Compound; Space group; Case; Theory; Remark; Result
PdPt5Ag2; No. 71; uniaxial [001] strain of -1.6%; HISS; -; calculated band gap E_g 0.00 eV
RbPbTlBr6; P312; +1.5% biaxial strain in the (11-20) plane; PET-OMAD-S (machine-learned potential); -; average volume per atom 39.6 Å³ per atom
La2CSe; No. 194; -; DFT-PBEsol; -; lowest ω_opt(Γ) (< 0 if imaginary) -130.9 cm⁻¹
V2Co3; I4/mmm; at 8 GPa; PBEsol+SOC; -; magnetic moment 0.37 μ_B/atom
BaSrF2; No. 166; -; DFT-HSE06; -; formation enthalpy -2.98 eV atom⁻¹
Ba2AuAs; No. 225; -; r2SCAN+D3(BJ); -; average volume per atom 31.5 Å³ per atom
Li2MgCl2Br2; No. 65; -; DFT-HSE06; -; "calculated minimum direct band gap 6.283 eV; G_Hill 11.65 GPa; E_VRH 30.05 GPa; isotropic Poisson ratio (VRH) 0.290; aggregate compressional wave velocity V_P 3.658 km s⁻¹; transverse elastic wave velocity in the polycrystal 1.990 km s⁻¹"
ZrPdIn; No. 194; -; vdW-DF3-opt2; -; formation enthalpy -0.61 eV atom⁻¹
NaLiSe; No. 216; -; PET-OMAD-S+D3(BJ) (machine-learned potential); -; compression modulus 35 GPa
Ga4AlN2As3; No. 160; -; PET-OMat-S (machine-learned potential); without LO-TO splitting; highest-frequency Γ mode without LO–TO splitting 549 cm⁻¹
SrMg4; No. 87; -; DFT-r2SCAN; -; formation enthalpy 0.01 eV atom⁻¹
TiZr3Ga2; No. 42; at the lattice parameters of HfZr3Ga2; DFT-r2SCAN; -; "density of electronic states g(E) within roughly 0.2 eV on either side of the Fermi level 1.041 states/eV per atom; direction-averaged ω_p 3.578 eV; orientationally averaged ρλ figure of merit 13.04 10⁻¹⁶ Ω m²"
NbMo3V8; No. 115; -; DFT-PBEsol; -; "density of electronic states g(E) within roughly 0.4 eV on either side of the Fermi level 0.739 states/eV per atom; G_Hill 77.78 GPa; E_VRH 208.9 GPa; maximum zone-centre vibrational frequency of the computational cell 431.1 cm⁻¹; energy of mixing ΔE_mix (reference states: NbV2 and MoV2, both in space group Fd-3m) -16.65 meV/atom; isotropic Poisson ratio (VRH) 0.343"
TmBi2O4Br; No. 123; +0.75% (001) biaxial strain; DFT-HSE06; -; calculated band gap E_g 0.00 eV
Na2HOCl; No. 11; -; DFT-PBEsol; -; electron effective mass 0.42 m₀
Sr2AlAsO6; No. 225; +2% [111] uniaxial strain, lateral dimensions fixed; DFT-r2SCAN; -; static dielectric constant κ 19.1